[DFT (r2SCAN)] Zr3NbZn2 (No. 123): reflectance at a wavelength of 450 nm = 54 %, reflectance at a wavelength of 550 nm = 50 %, reflectance at a wavelength of 633 nm = 52 %, reflectance at a wavelength of 650 nm = 53 %
[DFT (r2SCAN)] BaNi2P3 (No. 63): reflectance at a wavelength of 450 nm = 31 %, reflectance at a wavelength of 550 nm = 48 %, reflectance at a wavelength of 633 nm = 52 %, reflectance at a wavelength of 650 nm = 52 %
[DFT (r2SCAN)] Ti6Sb2S (No. 189): reflectance at a wavelength of 450 nm = 49 %, reflectance at a wavelength of 550 nm = 52 %, reflectance at a wavelength of 633 nm = 61 %, reflectance at a wavelength of 650 nm = 62 %
[DFT (r2SCAN)] ZrAgIn (No. 187): reflectance at a wavelength of 450 nm = 44 %, reflectance at a wavelength of 550 nm = 49 %, reflectance at a wavelength of 633 nm = 56 %, reflectance at a wavelength of 650 nm = 57 %
[DFT (r2SCAN)] MgNiRhAl (F-43m): reflectance at a wavelength of 450 nm = 49 %, reflectance at a wavelength of 550 nm = 53 %, reflectance at a wavelength of 633 nm = 56 %, reflectance at a wavelength of 650 nm = 57 %
[DFT (r2SCAN)] La5PdIn4 (No. 123): reflectance at a wavelength of 450 nm = 54 %, reflectance at a wavelength of 550 nm = 60 %, reflectance at a wavelength of 633 nm = 59 %, reflectance at a wavelength of 650 nm = 59 %
[DFT (r2SCAN)] NdAl2Ge2 (No. 164): reflectance at a wavelength of 450 nm = 48 %, reflectance at a wavelength of 550 nm = 45 %, reflectance at a wavelength of 633 nm = 42 %, reflectance at a wavelength of 650 nm = 41 %
[DFT (r2SCAN)] LuNiGe2 (Immm): reflectance at a wavelength of 450 nm = 47 %, reflectance at a wavelength of 550 nm = 51 %, reflectance at a wavelength of 633 nm = 50 %, reflectance at a wavelength of 650 nm = 50 %
[DFT (r2SCAN)] AuAsSe (No. 1): reflectance at a wavelength of 450 nm = 40 %, reflectance at a wavelength of 550 nm = 45 %, reflectance at a wavelength of 633 nm = 48 %, reflectance at a wavelength of 650 nm = 49 %
[DFT (r2SCAN)] Y2IrZn (No. 38): reflectance at a wavelength of 450 nm = 51 %, reflectance at a wavelength of 550 nm = 52 %, reflectance at a wavelength of 633 nm = 53 %, reflectance at a wavelength of 650 nm = 55 %
[DFT (r2SCAN)] Ba2Cu4Sb3As (No. 115): reflectance at a wavelength of 450 nm = 46 %, reflectance at a wavelength of 550 nm = 35 %, reflectance at a wavelength of 633 nm = 30 %, reflectance at a wavelength of 650 nm = 30 %
[DFT (r2SCAN)] YSc2Ir3 (No. 123): reflectance at a wavelength of 450 nm = 34 %, reflectance at a wavelength of 550 nm = 52 %, reflectance at a wavelength of 633 nm = 65 %, reflectance at a wavelength of 650 nm = 67 %